formula	case	method	shortest Sn-Sn distance in the cluster [Å]	nearest-neighbor distance to a surface S atom [Å]	Bader net charge on the supported cluster (positive = electron-deficient) [e]	net Hirshfeld spin moment of the cluster [μB]	adhesion energy of the cluster to the support, without cluster relaxation energy (positive = attractive) [eV]
a 3-atom Sn cluster on monolayer 1T-HfS2	lowest heaped or upright form	r²SCAN+rVV10	2.68	2.73	0.55	0.0	1.08